Simulation summary

Compound & Case & Functional & Remark & Result \\
\hline
β-Si3N4(0001) with 6.0 NH2 and 6.0 NH per nm² & band of the symmetric N-H stretch of weakly hydrogen-bonded NH2 bonded to Si (2 modes per cell) at the reacting site after the step N-H* + Hf(MeCp)2Me(OMe) → N-Hf(MeCp)2(OMe)* + CH4, 1.5 nm² cell & PBEsol & such values missed their lab check in r2SCAN+rVV10; the product may have lower forms & mean harmonic wavenumber weighted by IR intensity 3374 cm^-1 \\
bare Mo(110) & band of the symmetric Mo-N stretch of NH2 bonded to two Mo (mixed with the skeletal bend at Mo bonded to 10 Mo and N; one mode per cell) at the reacting site after the step NH3 → NH2* + H* (NH3 dissociates at a bond to H), 1.1 nm² cell & PBEsol & such values missed their lab check in r2SCAN+rVV10; the product may have lower forms & band position (harmonic approximation) 521 cm^-1 \\
4H-silicon carbide & $\mathrm{Ti_{Si}}$-$\mathrm{C_{Si}}$ pair, 4H polytype, charge 0, C1 symmetry, local vibrational mode: the highest of 5 found about its light atoms, mostly of atoms other than the defect's C, in a phonon gap & RPBE at r²SCAN's lattice & its lab check passed, but had no case like this; the defect has a further local mode, which wasn't calculated & harmonic wavenumber ν̃ 720 cm^-1 \\
amorphous SiO2 with 4.1 OH per nm² & band of the Si-O stretch of OH bonded to Si (mixed with the bend of OH bonded to Si; one mode per cell) at the reacting site after the step O-H* + Si(nPr)Cl3 → O-Si(nPr)Cl2* + HCl, 1.5 nm² cell & r²SCAN+rVV10 & such values missed their lab check in r2SCAN+rVV10; one small patch, and a learned potential made the glass; the product may have lower forms & band position (harmonic approximation) 905 cm^-1 \\